formula & symmetry & method & mean atomic volume [A^3/atom] \\
\hline
CoCu3 & Pmmm & PBE & 12 \\